DFT results

[ωB97M-V/SMD//B3LYP-D4] second saddle point on the path by which HF and H3O⁺ together cleave the Sn–O bond of the SnO2 model compound Sn(OH)F2-OSn(OH)3 in water, 3 further explicit waters, etchant at 1 mol/L, its parts already together, a path on which the metal first binds the new group; at this point: Sn-O breaks: Wiberg bond index of the Sn–O bond to the leaving group = 0.12, IAO partial charge of the central Sn = 2.08 e, partial charge on the leaving oxygen from intrinsic atomic orbital analysis = -0.86 e